Simulation summary

Crystal & System & Functional & Remark & Result \\
\hline
substrate-free HfO$_{2}$ film with a thickness of 6 cation layers, cut parallel to the (001) plane of the polar Pca21 crystal & polar axis c, with 2 HCl taken up on each face per 26 Å² cell, faces named by its polarization as cut & PBEsol on r2SCAN+rVV10 geometries & not checked against measurements & energy of the crystal that it was cut from relative to the bulk monoclinic (P21/c) phase 60.0 meV per cation \\
pristine Ru(0001) & tricarbonyl(trimethylenemethane)ruthenium adsorbed on a full inhibitor layer of benzaldehyde (bound by benzaldehyde → C7H5O* + ½ H2; 2.5 per nm²), less one molecule per cell,, 1.57 nm² cell, gas at 10 Pa & transition-state theory on optB88-vdW//r2SCAN+rVV10 & not checked against measurements; it binds more strongly between the inhibitors; with estimated vibrations & log10 of the equilibrium fractional coverage by the intact molecule, ignoring reactions (250 °C) -6.1 \\